| Formula | Case | Theory | Remark | Result |
|---|---|---|---|---|
| AbA CaC AcA CbC stacking polytype of 4-layer WSe2 | sites lettered from the bottom, anions in capitals | rev-vdW-DF2 with spin-orbit coupling | not checked against measurements | VBM at K relative to the vacuum level above -5.085 eV; VBM weight on layer 1 from the bottom 49 %; VBM weight on layer 2 from the bottom 1 %; VBM weight on layer 3 from the bottom 1 %; VBM weight on layer 4 from the bottom 49 %; E_CBM(0.56 Γ→K) − E_vac (top side) -4.104 eV |
| a 5-layer stack of WS2 in AbA BcB AbA CaC AcA stacking | sites lettered from the bottom, anions in capitals | HSE06 on r2SCAN+rVV10 geometries | not checked against measurements | valence band maximum at the Γ point with respect to the top-surface vacuum level -5.467 eV; VBM weight on layer 1 from the bottom 9 %; VBM weight on layer 2 from the bottom 38 %; VBM weight on layer 3 from the bottom 36 %; VBM weight on layer 4 from the bottom 14 %; VBM weight on layer 5 from the bottom 2 % |